First-principles data

1. single Sn adatom at an A step (with a square microfacet) of Zn(0001): GGA-PBEsol (remark: the same calculation in r2SCAN+rVV10 missed its lab check on metal adatoms) ΔE_ads at the bottom of the step, from the free atom (negative for exothermic adsorption) -3.784 eV
2. single Ti adatom at a close-packed step of Al(100): GGA-PBEsol (remark: the same calculation in r2SCAN+rVV10 missed its lab check on metal adatoms; the adatom is metastable, as it's lower once it enters or rearranges the surface) ΔE_ads at the bottom of the step, from the free atom (negative for exothermic adsorption) -4.696 eV
3. Bi/Ir(111) (single adatom, B step, triangular microfacet): r2SCAN+rVV10 (remark: this method missed its lab check on metal adatoms; the program warned about an electronic state) ΔE_ads at the bottom of the step, from the free atom (negative for exothermic adsorption) -5.033 eV
4. lone Pd adatom at a B-type step edge on the Pd(111) surface: RPBE (remark: the same calculation in r2SCAN+rVV10 missed its lab check on metal adatoms; the slab's magnetism may be an artefact) ΔE_ads at the bottom of the step, from the free atom (negative for exothermic adsorption) -2.780 eV